Computed values

formula  symmetry  case  method  remark  computed electronic gap between occupied and empty levels [eV]
ordered Ge0.875Si0.125  P-4m2  indium-for-germanium substitution (In_Ge) (site 1 of 4), 1 in every 28 substituted  AM05  -  0.000
Cs2Te3  Cmc2_1  barium-for-cesium substitution (Ba_Cs) (8-fold site), dopant: Ba, 25%  rev-vdW-DF2  -  0.000
InGa2As3  C222_1  silicon-for-gallium substitution (Si_Ga) (site 1 of 2), 1 in every 8 substituted  PBEsol  doubtful: it relaxed to a cell whose proportions differ from the given one's by over 8%  0.000
W2Mo2S5Te3  P3m1  -  rVV10  -  0.000